Calculated properties

Compound & System & Functional & Remark & Site-averaged magnesium effective coordination number & avg. bond length (Mg) [angstrom] & Average Bader charge of Mg [e] & Shortest Mg–Mg distance [angstrom] & Shortest Mg–vacancy distance d(Mg–V_O) [angstrom] & Average change in bond vectors far from the dopants [angstrom] \\
\hline
freestanding corundum-type Al2O3 (α phase, R-3c) nanosheet with (0001) faces and a thickness of 7 cation layers & Miller indices for a 4.8 × 4.8 × 13.0 Å cell, 2×2 supercell, unpassivated, 2 Mg_Al + 1 V_O per 78 Å² cell, dopants in the subsurface cation layer & r2SCAN+rVV10 & not checked against measurements & 5.35 & 1.989 & 1.65 & 4.70 & 1.99 & 0.01 \\